Calculations on an ordered monolayer of the carboxylic acid C13H26O2 (R-COOH → RCOO* + ½ H2, R = dodecyl) on clean copper (100) surface (4.51 molecules per nm², 2 per cell) with BEEF-vdW on rev-vdW-DF2 geometries (remark: not checked against measurements) yield a reaction energy per molecule (from the uncoated surface and the gas, negative if favourable) of -1.54 eV and a work function of the uncoated surface of 4.73 eV.
With optB88-vdW on rev-vdW-DF2 geometries, we obtain for an ordered monolayer of the thiol C12H26S (R-SH → RS* + H*, R = dodecyl, H* on a surface anion) on clean monoclinic HfO2(001) (3.79 molecules per nm², 1 per cell) (remark: not checked against measurements) a reaction energy per molecule (from the uncoated surface and the gas, negative if favourable) of -2.90 eV.